DFT results

Task: estimate the DFT-HSE06 result for a neutral missing copper atom (V_Cu) in Cs2RbK2CuSb2 (R-3m) (relative to the pure elements, supercell of 32 atoms) (remark: doubtful: it includes the strain energy of another functional's geometry).
Answer: formation energy 0.94 eV

Task: estimate the DFT-r2SCAN result for a neutral palladium-on-gallium antisite (Pd_Ga) in Pd4Cu3Ga (I4/mmm) (relative to the pure elements, supercell of 32 atoms).
Answer: formation energy 1.98 eV

Task: estimate the DFT (LDA) result for a neutral missing cadmium atom (V_Cd) (site 3 of 3) in Cd3HgZn2Te6 (P3m1) (relative to the pure elements, supercell of 36 atoms) (remark: doubtful: it includes the strain energy of another functional's geometry).
Answer: formation energy 2.08 eV

Task: estimate the DFT-PBEsol result for a neutral Ga vacancy in PtAuGa2 (P-3m1) (36-atom cell, from the pure elements).
Answer: formation energy 1.69 eV

Task: estimate the PET-OMAD-S (machine-learned potential) result for a neutral missing germanium atom (V_Ge) (site 2 of 7) in ordered Ge1.75Si0.25C (P3m1) (relative to the pure elements, supercell of 36 atoms).
Answer: formation energy -1.30 eV

Task: estimate the DFT-PBEsol result for a neutral P vacancy (site 2 of 3) in Ga3P2As (C222) (24-atom cell, from the pure elements).
Answer: formation energy 3.23 eV

Task: estimate the r2SCAN+SOC result for a neutral indium-on-yttrium antisite (In_Y) (13-fold site) in Y6RuIn2 (P-62m) (relative to the pure elements, supercell of 54 atoms) (remark: doubtful: it includes the strain energy of another functional's geometry).
Answer: formation energy -0.25 eV

Task: estimate the DFT-PBEsol result for a neutral N interstitial in Ti3Mo2Al (P4/mmm) (24-atom cell, from the pure elements).
Answer: formation energy -2.04 eV

Q: What does OFR2 give for a neutral H interstitial in Zr4C2NO (R-3m) (32-atom cell, from the pure elements) (remark: doubtful: it includes the strain energy of another functional's geometry)?
A: The formation energy is 0.47 eV.

Task: estimate the DFT-r2SCAN result for a neutral germanium-on-selenium antisite (Ge_Se) (site 1 of 3) in La8GeSe7 (I4/mmm) (relative to the pure elements, supercell of 32 atoms).
Answer: formation energy 2.02 eV

Q: What does PET-OMAD-S (machine-learned potential) give for a neutral missing zirconium atom (V_Zr) in ZrCuSiP (P4/nmm) (relative to the pure elements, supercell of 32 atoms)?
A: The formation energy is 4.69 eV.

Task: estimate the r2SCAN+rVV10 result for a neutral missing phosphorus atom (V_P) in B4N3P (Amm2) (relative to the pure elements, supercell of 64 atoms).
Answer: formation energy 1.12 eV